Simulation summary

ordered Zn0.25Hg0.75S0.25Se0.25Te0.5 [Fmm2] | PBEsol | Zn4SSeTe2–Hg4SSeTe2 mixing energy (P-4m2 endmembers as reference): 3.722 meV atom⁻¹
AgPdO2 [C2/m], (100) surface, 17.2 Å thin film | PBEsol | electron affinity (EA): 4.19 eV
cubic MgO2, Ni on the Mg site, site fraction 1/16 | r2SCAN+rVV10 | net spin magnetisation per cell: 2 μ_B | largest single-site spin moment (m_max): 1.645 μ_B
half-Heusler IrHfSb [F-43m], Nb on the Hf site, site fraction 1/16 | PBEsol (remark: doubtful: the moment doesn't fit the electron count, so bands are partly filled on this k-mesh) | net spin magnetisation per cell: 0.778 μ_B | largest single-site spin moment (m_max): 0.411 μ_B
Cu2Ag3 [I4/mmm], Li on the Cu site, site fraction 1/10 | HSE06 (remark: doubtful) | DOS within ~0.4 eV of EF: 0.202 states/eV per atom
AuHfN, film, in (010) orientation,, approximately 10 Å thick, indexed in the unit cell of the ordered structure | r2SCAN | workfunction: 4.00 eV
Ni10Au2InCo3 [Pmmm] | r2SCAN | total magnetic moment per atom: 0.78 μB/atom
Be2MgTe3 [Cc], (010) surface, 6.3 Å thin film | r2SCAN | γ_surf: 0.42 J/m^2
SnPtSe [Pca21] | PBEsol | calculated E_gap: 0.21 eV
In2Ca4O [I41/amd], Sr on the Ca site (13-fold site), site fraction 1/16 | optB88-vdW | DOS within ~0.4 eV of EF: 0.334 states/eV per atom
ordered Ge0.5Si0.5O2 [Cmmm], (010) surface, 6.1 Å thin film | HSE06 | ionization potential: 9.22 eV
BeMg3Ge4P8 [C2] | GW (G0W0 from r2SCAN) | median of the optical transition energies: 5.367 eV
IrTiSc [Pnma] | MACE-MPA-0 (machine-learned potential) | E_f: -0.77 eV/atom
YB6 [Pm-3m], (110) surface, 14.4 Å thin film | LDA | DOS within ~0.2 eV of EF: 0.193 states/eV per atom
HgMnRb2Cl6 [Fm-3m] | r2SCAN+rVV10 (remark: not the ground state) | E_f: -1.71 eV/atom
rutile RuO2 | optB88-vdW | DOS within ~0.4 eV of EF: 0.708 states/eV per atom
ordered Hf0.8Ti0.2Zn [P4/mmm], (110) surface, 6.8 Å thin film | PBEsol | workfunction: 4.37 eV
Ti4MnCu [P4/mmm], Zr substituting for Ti (13-fold site), 1 in 16 | r2SCAN | unit-cell parameter a: 2.995 Å | lattice parameter c: 10.05 Å | average nearest-neighbor distance at the 13-coordinate dopant site: 2.852 Å | per-atom volume change ΔV/V0: 1.592 %
BeCdSe2 [Pmn21], (100) surface, 9.7 Å film | HISS | calculated minimum direct band gap: 3.392 eV
Pd9SrBa2 [C2/m], neutral Ba vacancy, relative to the pure elements, supercell of 36 atoms | PET-MAD-S 1.6 (machine-learned potential) | defect formation energy: 3.16 eV
CsNa2Bi [P-3m1], (10-11) surface, 8.9 Å film | r2SCAN+SOC | calculated E_gap: 0.21 eV
Y3C, (11-20) film, about 7 Å thick, with Sc for the outermost Y | PBEsol | mean nearest-neighbour distance: 2.469 Å | thickness between the outermost atoms: 5.006 Å | distance from a substituent to the closest unsubstituted atom of the slab: 2.130 Å
Sn2InNi3 [P6/mmm], Mg on the In site, site fraction 1/6 | BEEF-vdW | DOS within ~0.4 eV of EF: 0.459 states/eV per atom
GaCuOS [P21/c], (001) surface, 8.8 Å thin film | PBEsol | γ_surf: 0.69 J/m^2
ZnRu6Ti5 [Immm], neutral Zn-on-Ru antisite defect (next to 6 Ru, 6 Ti and 2 Zn), supercell of 24 atoms | r2SCAN+SOC | DOS within ~0.4 eV of EF: 0.385 states/eV per atom
BSiPN4 [R3], neutral F interstitial, supercell of 49 atoms | r2SCAN | maximum displacement of a host atom from its unrelaxed position: 0.535 Å
Al2Au5Mg [Cmmm] | r2SCAN | mean Au–neighbor distance (12 nearest neighbors): 2.922 Å
ordered Sc0.1Ga0.1In0.6Al0.2N [C2] | PET-OMAD-S (machine-learned potential) | volume per atom: 13.8 A^3/atom
HfTiS2Se2 [C2/m], neutral Ti-on-Hf antisite, 36-atom cell | rVV10 | DOS within ~0.4 eV of EF: 0.254 states/eV per atom
CuNiLa2Ge2 [P-6m2], (11-20) surface, 8.3 Å thin film | PBEsol | γ_surf: 1.40 J/m^2
Pb3ZnSe4 [Pm-3m] | EV93 | optical reflectivity at a wavelength of 589 nm: 45.84 % | index of refraction at 589 nm: 4.114 | extinction coefficient at 589 nm: 2.057 | index of refraction at 193 nm: 1.020 | extinction coefficient at 193 nm: 1.558
SrMg2Ir2 [I4/mmm], (100) surface, 13.1 Å film | LDA | workfunction: 3.93 eV